crystal, symmetry, system, theory, work function Φ [eV]
MnFe2AuN (100) surface, P4/mmm, "top layer MnFeN, then FeAu", r2SCAN meta-GGA, 4.0
D019 MoIr3 (10-10) surface, -, "top layer 2 Ir, then MoIr", r2SCAN meta-GGA, 5.2
Y2PTe (10-10) surface, P6_3/mmc, "top layer Te (out of Y2Te), then 2 Y (out of Y2Te) and 2 P", r²SCAN+rVV10, 3.5
VFeB (11-21) surface, P-62m, "top layer 2 B, then 2 V", r2SCAN meta-GGA, 4.7
Ti2MoC2 (101) surface, C2/m, "top layer Ti2MoC2, then Ti2MoC2", r2SCAN meta-GGA, 4.2
MgAu2Ga (10-10) surface, P6_3/mmc, "top layer MgAu2, then MgAu2", r2SCAN meta-GGA, 4.2
Ti2Bi (103) surface, I4/mmm, "top layer a half layer of Ti, then Ti and Bi", r2SCAN meta-GGA, 3.5
L12 NaPb3 (100) surface, -, "top layer 2 Pb, then NaPb", r2SCAN meta-GGA, 4.2
Sr2Pt3In4 (21-30) surface, P-62m, "top layer In, then In (out of PtIn2), Pt, Pt (out of PtIn), In, SrIn (out of SrPtIn), SrPt (out of SrPtIn), In, Pt (out of Sr2Pt) and Sr", r2SCAN meta-GGA, 3.3
Sc3Ni2Zn3 (11-21) surface, P-62m, "top layer Zn, then Sc", r2SCAN meta-GGA, 3.7
Ti6Ga2C, Fm-3m, "(110) surface, ending in half a plane of Ti over Ti2Ga2C", r2SCAN meta-GGA, 3.6
LiMgAuSn, F-43m, "(111) surface, ending in Mg over Au", r2SCAN meta-GGA, 3.5
AgGeSiP3, Cm, "(100) surface, ending in P over Ge", r2SCAN meta-GGA, 5.0
Sc3PtSi3 (001) surface, Pnma, "top layer Si, then Sc", r2SCAN meta-GGA, 3.6
Ba8PtAu2 (221) surface, C2/m, "top layer Au, then Ba", r2SCAN meta-GGA, 2.3
Fe3Ir, P4/mmm, "(100) surface, ending in 2 Fe over FeIr", r2SCAN meta-GGA, 4.7
PdSe (100) surface, P4_2/m, "top layer a half layer of Pd, then 2 Se", r2SCAN meta-GGA, 5.3
TaCoSi (100) surface, Pnma, "top layer Ta, then Ta", r2SCAN meta-GGA, 4.1
Ba12Ga3O4 (100) surface, Im-3, "top layer Ba4Ga3, then 2 Ba", r²SCAN+rVV10, 2.5
TlAgO2 (0001) surface, R-3m, "top layer a half layer of Ag, then O", r2SCAN meta-GGA, 4.2
CaIrO3, Pnma, "(001) surface, ending in 2 O over O", r2SCAN meta-GGA, 4.5
Ca9Ge3N2 (10-10) surface, P-3m1, "top layer CaGe, then 2 Ca", r2SCAN meta-GGA, 3.2
YMn4Al8 (100) surface, I4/mmm, "top layer YAl4, then Al", r2SCAN meta-GGA, 4.2
CePdTl (10-10) surface, P-62m, "top layer a half layer of CePdTl, then Tl", r2SCAN meta-GGA, 3.2